* a-InGaZnO (In:Ga:Zn = 2:3:1), In atom (with a share of the trapped electrons; neighbours O at 2.13, 2.21, 2.22 and 2.42 Å; nearest metal Ga at 2.69 Å; 2.03 Å from the defect) at an O vacancy (charge 0; the missing O was bonded to 1 In, 1 Ga and 1 Zn; nearest metals Ga at 1.4 Å, Zn at 2.0 Å, In at 2.0 Å, In at 3.3 Å and Zn at 3.4 Å): LAK on r2SCAN geometries (remark: such values missed their lab check, which had only other elements; a learned potential made the glass; the sign means little, as η is near 1) indium-115 quadrupolar coupling C_Q -292 MHz, asymmetry parameter of the nuclear quadrupole interaction 0.89
* GaAs (gallium arsenide), V_As-V_Ga associate, q = -1, S = 1/2, approximate Cs symmetry: DD-PBE0 on HSE06 geometries (remark: this charge is never the stable one) combined contribution of all arsenic atoms to the net spin magnetisation 0.29 electrons, combined contribution of all gallium atoms to the net spin magnetisation 0.71 electrons
* InGaZnO4 (IGZO) (#10), Al_Ga-Sn_Ga associate, Ga and Zn ordered in rows, charge +1, atom: Sn with 5 O at 1.98 to 2.12 Å, part of the defect: r²SCAN Sn Bader charge q (ground state) 2.45 e
* a-InZnO (In:Zn = 1:3), O atom (bonded to 1 In and 3 Zn; to 1 In and 2 Zn without the defect; 3.33 Å from the defect) at interstitial H (charge -1; as a hydroxyl; nearest metals Zn at 2.3 Å, Zn at 2.3 Å, Zn at 2.4 Å, Zn at 2.5 Å and Zn at 2.7 Å): HSE06 on r2SCAN geometries (remark: such values missed their lab check; a learned potential made the glass; it may ionize in a larger cell; metals trap two of the electrons, and in HSE06 such forms are almost never as stable as charge +1; includes a lasting rearrangement of the glass) NQCC C_Q for ¹⁷O -3.29 MHz